Computed values

Within mBJ, GaCu2InO4 in P-3m1 is found to have an electron band mass of 0.58 m_0.
CoMnNi in P3m1 was studied in SevenNet-0 (machine-learned potential), where its mean atomic volume equals 10.8 Å³/atom.
Within PET-OMAD-S (machine-learned potential), Ga2TeS in P4/mmm is found to have a mean atomic volume of 21.3 Å³/atom.
ZnNaP in P4/nmm ([001] axis strained uniaxially by -1.5%) was studied in PET-OMAD-S (machine-learned potential), where its mean atomic volume equals 18.2 Å³/atom.